DFT-r2SCAN predicts that Pd5Zn2Si [Pbam] has a lattice parameter a of 5.415 Å, a lattice parameter b of 10.32 Å and a cell parameter along the c axis of 4.031 Å.

DFT-r2SCAN predicts that neutral interstitial tellurium in SnPb2SeTe2 [P3m1] (24-atom supercell) has a largest atomic shift in the host crystal of 0.841 Å.

HSE06+D3(BJ) gives a lutetium atom occupying a tin lattice site in α-tin monoxide [P4/nmm] (1 of 16 replaced) a mean density of states in a window of roughly ±0.4 eV centred on EF of 0.098 states/eV per atom.

DFT-PBEsol gives Zn2Co3FeTi6 [I4mm] (remark: doubtful: the cell and its end members may not have kept one structure) an enthalpy of mixing ΔH_mix from the P4/mmm end members Ti3Fe2Zn and Ti3Co2Zn of 1.130 meV/atom.

vdW-DF3-opt1 gives InIrHf(10-10) surface [P-62m] (22.1-Å-thick slab) a mean density of states in a window of roughly ±0.2 eV centred on EF of 0.535 states/eV per atom.

DFT-r2SCAN gives an antimony atom occupying a niobium lattice site in Rh3Nb [Pm-3m] (x_Sb = 25%) a mean density of states in a window of roughly ±0.4 eV centred on EF of 0.655 states/eV per atom.

DFT-r2SCAN predicts that a silver atom occupying a nickel lattice site (site 3 of 3) in Ni3Pd2Co3 [P3m1] (x_Ag = 8.33%) has a mean density of states in a window of roughly ±0.4 eV centred on EF of 1.013 states/eV per atom, a spin polarization near the Fermi level of -71.80 %, a net spin magnetic moment per cell of 33.47 μB and a maximum site-projected spin moment of 2.049 μB.

DFT-r2SCAN predicts that a zinc atom occupying a gallium lattice site in Ga2AgNb [P4/mmm] (1 of 16 replaced) has a lattice parameter a of 4.131 Å, a cell parameter along the c axis of 3.784 Å, an average distance from the dopant site to its 12 nearest neighbors of 2.829 Å and a lattice volume change on a per-atom basis of -0.177 %.

B3LYP gives wolframite indium niobate a calculated largest Eg near the Fermi energy of 5.163 eV and a calculated gap between the highest occupied and lowest unoccupied levels of 5.163 eV.

DFT-PBEsol gives TiBa2Se4(100) surface [I4/mmm] (7.4-Å-thick slab) a γ_surf of 0.49 J/m2.

DFT-r2SCAN predicts that AlIn2N2As [Imm2] has a formation energy per atom of -0.38 eV atom⁻¹.

DFT-PBEsol predicts that Fe2KSe3(110) surface [Cmcm] (6.9-Å-thick slab) has an average nearest-neighbor distance ⟨dNN⟩ of 2.410 Å, a height difference between the highest and lowest nuclei in the film of 5.598 Å and a min. internuclear distance of 2.227 Å.

mBEEF gives TmRbO2(11-20) surface [R-3m] (3.4-Å-thick slab) a net magnetization of 0.50 Bohr magnetons per atom.

DFT-r2SCAN gives a neutral N vacancy in Ti4ZnN2 [Cmcm] (42-atom cell) a mean density of states in a window of roughly ±0.4 eV centred on EF of 0.487 states/eV per atom.

rev-vdW-DF2 gives Mg substituting for Al (site 2 of 5) in In3Al5N6P2 [P3m1] (1 in 15) a mean density of states in a window of roughly ±0.4 eV centred on EF of 0.083 states/eV per atom.

r2SCAN+rVV10 predicts that the (010) surface of ZrTaC2 [Pmmn] (9.1 Å film) has a workfunction of 3.53 eV.